Formula & Space group & Method & Mean vibrational wavenumber of the Gd sublattice [1/cm] & Mean vibrational wavenumber of the Pd sublattice [1/cm] & Mean vibrational wavenumber of the P sublattice [1/cm] \\
\hline
PdGdP & P6$_3$/mmc, No. 194 & r2SCAN & 96 & 123 & 252 \\